| compound | symmetry | case | lab value | functional | calculated bandgap energy [eV] |
|---|---|---|---|---|---|
| ε-Ag3Sn | Pmmn | +1.5% biaxial strain in the (010) plane | unstrained Ag3Sn (Pmmn): band gap = 0 eV (a metal, no gap) | LDA | 0.00 |
| β-Ge3N4 | P6_3/m, No. 176 | P63 starting geometry | - | HSE06@PBE | 3.60 |
| trigonal AlLuO3 | P-3m1, No. 164 | - | - | PBE | 2.95 |
| W2SeTe3 | P3m1 | - | - | PBE | 0.63 |
| MnSe | P63/mmc | +0.5% uniaxial strain along [0001] | unstrained MnSe (NaCl type, Fm-3m): band gap = 2.5 eV | r2SCAN | 1.10 |
| O3-type NaCrS2 | - | - | - | PBE | 1.11 |
| tetragonal Ba3ZrTi2O9 | P4/mmm, No. 123 | biaxial ε∥ = -3.6%, (001) plane | - | PBEsol0 | 4.05 |
| WO3 | Pm-3m | - | WO3 (P21/c): band gap = 2.6 eV (n-type) | HSE06 | 1.59 |
| hexagonal ZrNiCu | P-62m, No. 189 | uniaxial strain ε = -0.75% along [1-100] | - | PBE | 0.00 |
| PbSe | - | 2D slab | - | r2SCAN | 1.57 |
| trigonal ordered W0.5Mo0.5Te2 | P-3m1, No. 164 | - | - | rev-vdW-DF2 | 0.73 |
| Hf2ZrTi2N5 | Imm2 | -1.6% biaxial strain in the (100) plane | - | LDA | 0.00 |
| tetragonal SrFe2ZrO6 | P4/mmm, No. 123 | - | - | LDA | 0.00 |
| SnBiSbTe4 | - | sheet, +3% uniaxial strain in its plane, at right angles to a shortest lattice vector | - | PBE | 0.51 |
| ScAlN2 | Cm | on the lattice of ScGaN2 | - | revTPSS | 2.46 |
| SnGeTi2O8 | Pmmm | - | - | PBEsol | 1.37 |